{"formula": "PdNiGe2", "sg": "P21/m", "case": "(010) surface, 3.5 Å film", "xc": "r2SCAN meta-GGA", "surface energy [J/m2]": 1.15}